DFT results

At the HSE06 on r²SCAN geometries level, GaAs (F-43m) with C replacing 3.12% of the As atoms (6.9×10²⁰ cm⁻³) (neutral dopants on a regular lattice, r2SCAN cell of the dopant-free crystal, SOC off) (remark: not checked against measurements) shows a height of the L valley above the bottom of the conduction band in the pure host of 0.411 eV and a dopant-induced change in the L-valley offset from the conduction band edge of 0.148 eV. According to LAK on r²SCAN geometries, GaAs (F-43m) with Ge replacing 3.7% of the Ga atoms (8.1×10²⁰ cm⁻³) (neutral dopants on a regular lattice, r2SCAN cell of the dopant-free crystal, SOC off) (remark: not checked against measurements; its carriers are neither clearly free nor bound) has a height of the L valley above the bottom of the conduction band in the pure host of 0.272 eV.